Calculated properties

r2SCAN+rVV10 with HSE06 band edges run on Fm-3m SnTe(100) on Pm-3m BaSnO3(100) finished: valence band offset E_v(SnTe) − E_v(BaSnO3) = 3.37 eV, conduction band offset E_c(SnTe) − E_c(BaSnO3) = 1.04 eV
r2SCAN+rVV10 with HSE06 band edges run on LuNbO4(110)/AlN(10-10) interface finished: valence band offset E_v(LuNbO4) − E_v(AlN) = -1.21 eV, conduction band offset E_c(LuNbO4) − E_c(AlN) = -1.65 eV
r2SCAN+rVV10 with HSE06 band edges run on SrMg2Bi2(0001)/AlAs(110) interface finished: valence band offset E_v(SrMg2Bi2) − E_v(AlAs) = 1.33 eV, conduction band offset E_c(SrMg2Bi2) − E_c(AlAs) = -0.0889 eV
r2SCAN+rVV10 run on Cu(001) on Sr2TiO4(001) (K2NiF4 structure) (remark: this method failed a lab check: a work of adhesion's change between two substrates) finished: interfacial cleavage energy = 1.05 J m⁻², metal–substrate work of adhesion W_a (not exceeding 2σ_metal) = 1.05 J m⁻², wetting angle = 119 degrees
r2SCAN+rVV10 run on HoMg(100) on an AlGaN2(100) [wurtzite (11-20)] substrate finished: minimum distance across the interface d_min = 2.14 Å, interfacial dipole energy = -1.68 eV
r2SCAN+rVV10 with HSE06 band edges run on As2Te3(001)/K2Se3(100) interface finished: valence band offset E_v(As2Te3) − E_v(K2Se3) = 0.942 eV, conduction band offset E_c(As2Te3) − E_c(K2Se3) = 0.124 eV
r2SCAN+rVV10 run on Au(111) on a PrMg2(111) substrate finished: work of separation (WoS) = 2.94 J m⁻², minimum distance across the interface d_min = 2.66 Å, contact potential difference V_CPD = 1.98 eV
r2SCAN+rVV10 with HSE06 band edges run on Fm-3m Ag(111) on I41/amd TiO2(101) (remark: this method failed a lab check: a barrier's change between two metals on one substrate) finished: n-type Schottky barrier = 0.152 eV, p-type Schottky barrier = 3.44 eV [expt.: Ag on TiO2: Schottky barrier for electrons 0.9 eV (film, approximate, after annealing at 250 C in air, I-V)]